Simulation summary

rev-vdW-DF2 run on FeBNP (P-6m2) (remark: not the ground state) finished: ΔHf = 0.19 eV/atom
DFT-PBE run on ordered Hf0.5Zr0.5O2 (R-3m) finished: ΔHf = -3.36 eV/atom